Computed values

a-HfO2 slab with 6.7 surface OH per nm², reaction O-[C3H9Si]* + ZrCl4 → O-ZrCl3* + [C3H9Si]Cl at a full inhibitor layer of (dimethylamino)trimethylsilane (bound by SiMe3(NMe2) + H* → SiC3H9* + C2H7N; 2.5 per nm²), 1.19 nm² cell | optB88-vdW//r2SCAN+rVV10 (remark: not checked against measurements; one patch of a glass that a learned potential made) | transition-state energy relative to the separated reactants: -0.02 eV | reaction barrier from the adsorbed state: 1.10 eV | final-state energy with products adsorbed, relative to reactants at infinite separation: -1.27 eV | reaction energy from the separated reactants to the separated products: -0.84 eV